DFT results

Within r2SCAN, alumina with a crystalline Zr3HfC4 overlayer, with 7 interfacial O atoms per nm² (remark: a learned potential made the glass) is found to have a Φm of the separated electrode of 4.609 eV.